beta-quartz silica, +0.8% (112̄0) biaxial strain; PBE (remark: doubtful); harmonic average of the effective mass of holes over crystal directions 2.977 m_0